r2SCAN meta-GGA predicts that Cs2AsNO6 (Pmm2) (remark: doubtful: the cell and its end members may not have kept one structure) has an alloy formation enthalpy from the Pmmn parent compounds CsNO3 and CsAsO3 of 23.32 meV/atom.